{"formula": "free-standing Hf0.5Zr0.5O2 slab (parent phase: monoclinic P21/c, orientation: (001), cation layers: 6)", "case": "Hf and Zr in alternate planes, 2×1 cell, bare, doped with 2 Sm for Hf and 1 O vacancy per 53 Å² cell, dopants in the second cation layer at the face with the lower vacuum level before doping", "xc": "r²SCAN on r²SCAN+rVV10 geometries", "remark": "the same calculation in r2SCAN+rVV10 missed its lab check; includes a rearrangement of a face with the dopants in the middle", "E_seg, energy with the dopants at the segregated site minus that with them at the film center [eV per Sm]": 0.081}